surface reaction N2H4* + O* ⟶ NH2NH* + OH* on the Mo(110) slab / r2SCAN+rVV10//rev-vdW-DF2 (remark: not checked against measurements) / reaction energy for separately adsorbed reactants and products -0.17 eV
CH3C(CH)(O)C(CH)CH2* dissociation into CH3C(O)C(CH)CH2* and CH* on Ru(10-11) / rev-vdW-DF2 (remark: not checked against measurements) / reaction energy for separately adsorbed reactants and products -1.53 eV
a-SiO2 (4.1 OH/nm²), reaction O-H* + Hf(MeCp)2Me(OMe) → O-Hf(MeCp)2(OMe)* + CH4 (Hf(MeCp)2Me(OMe) = methoxo(methyl)bis(methylcyclopentadienyl)hafnium) at a full inhibitor layer of trimethoxy(propyl)silane (bound by Si(nPr)(OMe)3 + H* → SiC5H13O2* + CH4O; 2.8 per nm²), less one molecule per cell,, 1.45 nm² periodic slab model / HSE06-D3(BJ)//r2SCAN+rVV10 (remark: not checked against measurements; a spectator ligand has slipped on or left its metal; one patch of a glass that a learned potential made; the slab has a lower form) / reaction energy with the products still adsorbed, referenced to the separated reactants -1.40 eV
bare W(110), reaction Hf(NMe2)4 → C8H23HfN4* + H* (by C-H scission; Hf(NMe2)4 = tetrakis(dimethylamido)hafnium) at a full inhibitor layer of 1-hexyne (bound by BuCCH → C6H9* + ½ H2; 5.4 per nm²), less one molecule per cell,, 1.48 nm² cell / rev-vdW-DF2//r2SCAN+rVV10 (remark: not checked against measurements; a product has no bond to the surface, and might desorb) / reaction energy with the products still adsorbed, referenced to the separated reactants 0.44 eV
amorphous HfO2 with 6.7 OH per nm², reaction [C6H6N]* + HfI4 → I* + [C6H6N]HfI3 at a full inhibitor layer of aniline (bound by aniline + OH* → C6H6N* + H2O; 4.2 per nm²), less one molecule per cell,, 1.19 nm² cell / HSE06-D3(BJ)//r2SCAN+rVV10 (remark: not checked against measurements; in the adsorbed product the ligand only bridges to the surface; one patch of a glass that a learned potential made) / reaction energy with the products still adsorbed, referenced to the separated reactants -0.48 eV
a-InGaZnO4 with 6.9 OH/nm², reaction O-H* + O-Si(SiCl3)Cl2* → (O)2Si(SiCl3)Cl* + HCl (later ligand exchange; following O-H* + Si2Cl6 → O-Si(SiCl3)Cl2* + HCl; the grafted Si is bonded to one O of the surface; SiCl3 = trichlorosilyl), 1.16 nm² simulation cell / ωB97M-V//r2SCAN+rVV10 (remark: not checked against measurements; may be largely strain; one patch of a glass that a learned potential made) / energy change of reaction, final state = separated products 0.25 eV / reaction energy with products still adsorbed -0.15 eV / desorption energy E_des (gaseous product) 0.40 eV
Re(0001) with 3.8 F/nm² on the terrace, etch step *ReF2 + *F → ReF3(g) (the Re is an adatom, and takes F from the terrace), in-plane supercell area: 1.05 nm2 / rev-vdW-DF2//r2SCAN+rVV10 (remark: not checked against measurements; the open-shell product is less sure) / ΔE_rxn including desorption of the products 4.84 eV
CNH(ads) → NH(ads) + C(ads) on Ni(111) / optB88-vdW//rev-vdW-DF2 (remark: not checked against measurements) / reaction energy for separately adsorbed reactants and products 0.19 eV